Computed values

## Mg2PtAg [P4/mmm]
r²SCAN results
electronic DOS at the Fermi energy: 0.36 per eV per atom

## Na2H2Se [C2/c, #15]
r²SCAN results
effective mass of electrons: 0.41 m0

## MgPtCm2O6 [P21/c]
r²SCAN results
calculated energy gap including spin-orbit interaction: 2.33 eV

## YbPd2Si2 [I4/mmm, #139]
r²SCAN results
bulk resistivity times mean free path along the axis where the product is largest: 12.6 ×10⁻¹⁶ Ω m²
transport spin polarization P_t: 31 %

## PdAuSb [I4mm]
r²SCAN results
reflectivity for light of wavelength 450 nm: 58 %
reflectivity for light of wavelength 550 nm: 58 %
reflectivity for light of wavelength 633 nm: 57 %
reflectivity for light of wavelength 650 nm: 58 %

## FrMn2P6O18 [C2/m]
r²SCAN+U results
mean atoms-in-molecules (AIM) charge on Fr: 0.95 e
mean atoms-in-molecules (AIM) charge on Mn: 1.82 e
mean atoms-in-molecules (AIM) charge on P: 3.89 e
mean atoms-in-molecules (AIM) charge on O: -1.55 e

## La2GaTe [P4/mmm, #123]
r²SCAN+rVV10 results
La-5d N(E_F) per eV per La atom: 0.77
La-4f N(E_F) per eV per La atom: 0.087
Ga-4s N(E_F) per eV per Ga atom: 0.010
Ga-4p N(E_F) per eV per Ga atom: 1.15
Te-5s N(E_F) per eV per Te atom: 0.002
Te-5p N(E_F) per eV per Te atom: 0.044

## AlSbO4 [I41md]
r²SCAN results
band gap pressure coefficient: 45.0 meV/GPa
calculated volumetric deformation potential of the energy gap: -9.87 eV
calculated derivative of the smallest direct gap with respect to ln V: -9.87 eV
inverse volume compressibility: 219 GPa